{"formula": "isolated neutral B–Os atom pair", "case": "energies in the center-of-mass system, collision at zero impact parameter, lowest state found", "xc": "scalar-relativistic PBE0", "remark": "not checked against measurements", "apsis of the collision at 1000 eV [Å]": 0.4185, "apsis of the collision at 3000 eV [Å]": 0.2738}
{"formula": "isolated neutral As–Hf atom pair", "case": "energies in the center-of-mass system, collision at zero impact parameter, lowest state found", "xc": "scalar-relativistic ωB97M-V", "remark": "not checked against measurements", "apsis of the collision at 300 eV [Å]": 0.895, "apsis of the collision at 1000 eV [Å]": 0.666, "apsis of the collision at 3000 eV [Å]": 0.490}
{"formula": "an isolated pair of neutral Li and Fe atoms", "case": "lowest electronic state found, head-on collision, by centre-of-mass energy", "xc": "scalar-relativistic Hartree-Fock", "remark": "not checked against measurements", "apsis of the collision at 3000 eV [Å]": 0.1493}
{"formula": "isolated neutral Mn–Ag atom pair", "case": "energies in the center-of-mass system, collision at zero impact parameter, lowest state found", "xc": "scalar-relativistic CCSD(T)", "remark": "not checked against measurements", "apsis of the collision at 1000 eV [Å]": 0.605, "apsis of the collision at 3000 eV [Å]": 0.4258}
{"formula": "isolated system of two neutral lanthanum atoms", "case": "energies in the center-of-mass system, collision at zero impact parameter, lowest state found", "xc": "scalar-relativistic Hartree-Fock", "remark": "not checked against measurements", "apsis of the collision at 1000 eV [Å]": 0.753, "apsis of the collision at 3000 eV [Å]": 0.539}
{"formula": "an isolated pair of neutral He and Hf atoms", "case": "lowest electronic state found, head-on collision, by centre-of-mass energy", "xc": "scalar-relativistic LDA", "remark": "not checked against measurements", "apsis of the collision at 300 eV [Å]": 0.4667, "apsis of the collision at 1000 eV [Å]": 0.295, "apsis of the collision at 3000 eV [Å]": 0.1817}
{"formula": "isolated neutral Ag–Pt atom pair", "case": "energies in the center-of-mass system, collision at zero impact parameter, lowest state found", "xc": "scalar-relativistic LDA", "remark": "not checked against measurements; lacks spin-orbit coupling, which matters here", "apsis of the collision at 1 eV [Å]": 1.907, "apsis of the collision at 3 eV [Å]": 1.835, "apsis of the collision at 10 eV [Å]": 1.681, "apsis of the collision at 30 eV [Å]": 1.481, "apsis of the collision at 100 eV [Å]": 1.225}
{"formula": "isolated neutral Kr–Sb atom pair", "case": "energies in the center-of-mass system, collision at zero impact parameter, lowest state found", "xc": "scalar-relativistic PBE0", "remark": "not checked against measurements", "apsis of the collision at 1 eV [Å]": 2.753, "apsis of the collision at 3 eV [Å]": 2.254, "apsis of the collision at 10 eV [Å]": 1.857, "apsis of the collision at 30 eV [Å]": 1.545, "apsis of the collision at 100 eV [Å]": 1.212, "apsis of the collision at 300 eV [Å]": 0.936}
{"formula": "an isolated pair of neutral Al and Cd atoms", "case": "lowest electronic state found, head-on collision, by centre-of-mass energy", "xc": "scalar-relativistic ωB97M-V", "remark": "not checked against measurements", "apsis of the collision at 1 eV [Å]": 2.144, "apsis of the collision at 3 eV [Å]": 1.909, "apsis of the collision at 10 eV [Å]": 1.593, "apsis of the collision at 30 eV [Å]": 1.297, "apsis of the collision at 100 eV [Å]": 1.012, "apsis of the collision at 300 eV [Å]": 0.775}
{"formula": "an isolated pair of neutral F and Ba atoms", "case": "lowest electronic state found, head-on collision, by centre-of-mass energy", "xc": "scalar-relativistic PBE0", "remark": "not checked against measurements", "apsis of the collision at 1000 eV [Å]": 0.4927, "apsis of the collision at 3000 eV [Å]": 0.3263}
{"formula": "isolated neutral P–Cu atom pair", "case": "energies in the center-of-mass system, collision at zero impact parameter, lowest state found", "xc": "scalar-relativistic PBE0", "remark": "not checked against measurements", "apsis of the collision at 1000 eV [Å]": 0.4702, "apsis of the collision at 3000 eV [Å]": 0.3153}
{"formula": "isolated neutral As–Ba atom pair", "case": "energies in the center-of-mass system, collision at zero impact parameter, lowest state found", "xc": "scalar-relativistic Hartree-Fock", "remark": "not checked against measurements", "apsis of the collision at 1 eV [Å]": 2.379, "apsis of the collision at 3 eV [Å]": 2.149, "apsis of the collision at 10 eV [Å]": 1.844, "apsis of the collision at 30 eV [Å]": 1.542, "apsis of the collision at 100 eV [Å]": 1.215, "apsis of the collision at 300 eV [Å]": 0.931}
{"formula": "isolated neutral S–As atom pair", "case": "energies in the center-of-mass system, collision at zero impact parameter, lowest state found", "xc": "scalar-relativistic r2SCAN", "remark": "not checked against measurements", "apsis of the collision at 1000 eV [Å]": 0.508, "apsis of the collision at 3000 eV [Å]": 0.3354}
{"formula": "isolated neutral Ca–Nb atom pair", "case": "energies in the center-of-mass system, collision at zero impact parameter, lowest state found", "xc": "scalar-relativistic LDA", "remark": "not checked against measurements", "apsis of the collision at 1 eV [Å]": 1.855, "apsis of the collision at 3 eV [Å]": 1.728, "apsis of the collision at 10 eV [Å]": 1.539, "apsis of the collision at 30 eV [Å]": 1.316, "apsis of the collision at 100 eV [Å]": 1.043, "apsis of the collision at 300 eV [Å]": 0.807}
{"formula": "an isolated pair of neutral K and Nb atoms", "case": "lowest electronic state found, head-on collision, by centre-of-mass energy", "xc": "scalar-relativistic MP2", "remark": "not checked against measurements; less sure, as one determinant describes the pair poorly", "apsis of the collision at 1 eV [Å]": 2.234, "apsis of the collision at 3 eV [Å]": 1.956}
{"formula": "isolated neutral Mg–Tl atom pair", "case": "energies in the center-of-mass system, collision at zero impact parameter, lowest state found", "xc": "scalar-relativistic LDA", "remark": "not checked against measurements; lacks spin-orbit coupling, which matters here", "apsis of the collision at 1 eV [Å]": 2.133, "apsis of the collision at 3 eV [Å]": 1.934, "apsis of the collision at 10 eV [Å]": 1.637, "apsis of the collision at 30 eV [Å]": 1.342, "apsis of the collision at 100 eV [Å]": 1.051, "apsis of the collision at 300 eV [Å]": 0.802}
{"formula": "isolated neutral H–Ne atom pair", "case": "energies in the center-of-mass system, collision at zero impact parameter, lowest state found", "xc": "scalar-relativistic LDA", "remark": "not checked against measurements", "apsis of the collision at 1000 eV [Å]": 0.0887}
{"formula": "an isolated pair of neutral P and Re atoms", "case": "lowest electronic state found, head-on collision, by centre-of-mass energy", "xc": "scalar-relativistic CCSD(T)", "remark": "not checked against measurements; lacks spin-orbit coupling, which matters here", "apsis of the collision at 1 eV [Å]": 1.679, "apsis of the collision at 3 eV [Å]": 1.622, "apsis of the collision at 10 eV [Å]": 1.491, "apsis of the collision at 30 eV [Å]": 1.304, "apsis of the collision at 100 eV [Å]": 1.042, "apsis of the collision at 300 eV [Å]": 0.810}
{"formula": "isolated neutral Ge–Tl atom pair", "case": "energies in the center-of-mass system, collision at zero impact parameter, lowest state found", "xc": "scalar-relativistic r2SCAN", "remark": "not checked against measurements; lacks spin-orbit coupling, which matters here", "apsis of the collision at 1 eV [Å]": 1.995, "apsis of the collision at 3 eV [Å]": 1.875, "apsis of the collision at 10 eV [Å]": 1.663, "apsis of the collision at 30 eV [Å]": 1.431, "apsis of the collision at 100 eV [Å]": 1.166}
{"formula": "isolated neutral K–Ge atom pair", "case": "energies in the center-of-mass system, collision at zero impact parameter, lowest state found", "xc": "scalar-relativistic r2SCAN", "remark": "not checked against measurements", "apsis of the collision at 1 eV [Å]": 2.134, "apsis of the collision at 3 eV [Å]": 1.932, "apsis of the collision at 10 eV [Å]": 1.601, "apsis of the collision at 30 eV [Å]": 1.312, "apsis of the collision at 100 eV [Å]": 1.011, "apsis of the collision at 300 eV [Å]": 0.745}
{"formula": "an isolated pair of neutral Ne and Xe atoms", "case": "lowest electronic state found, head-on collision, by centre-of-mass energy", "xc": "scalar-relativistic MP2", "remark": "the same calculation in r2SCAN missed its lab check on noble gases' repulsion below 80 eV", "apsis of the collision at 1 eV [Å]": 2.351, "apsis of the collision at 3 eV [Å]": 2.033, "apsis of the collision at 10 eV [Å]": 1.653, "apsis of the collision at 30 eV [Å]": 1.297, "apsis of the collision at 100 eV [Å]": 0.991, "apsis of the collision at 300 eV [Å]": 0.754}
{"formula": "isolated system of two neutral yttrium atoms", "case": "energies in the center-of-mass system, collision at zero impact parameter, lowest state found", "xc": "scalar-relativistic LDA", "remark": "not checked against measurements", "apsis of the collision at 1000 eV [Å]": 0.643, "apsis of the collision at 3000 eV [Å]": 0.4614}
{"formula": "isolated neutral Cu–Hf atom pair", "case": "energies in the center-of-mass system, collision at zero impact parameter, lowest state found", "xc": "scalar-relativistic ωB97M-V", "remark": "not checked against measurements; lacks spin-orbit coupling, which matters here", "apsis of the collision at 1 eV [Å]": 1.915, "apsis of the collision at 3 eV [Å]": 1.779, "apsis of the collision at 10 eV [Å]": 1.551, "apsis of the collision at 30 eV [Å]": 1.321, "apsis of the collision at 100 eV [Å]": 1.072}
{"formula": "isolated neutral H–Na atom pair", "case": "energies in the center-of-mass system, collision at zero impact parameter, lowest state found", "xc": "scalar-relativistic r2SCAN", "remark": "not checked against measurements", "apsis of the collision at 1 eV [Å]": 1.191, "apsis of the collision at 3 eV [Å]": 1.057, "apsis of the collision at 10 eV [Å]": 0.797, "apsis of the collision at 30 eV [Å]": 0.521, "apsis of the collision at 100 eV [Å]": 0.3239, "apsis of the collision at 300 eV [Å]": 0.1961}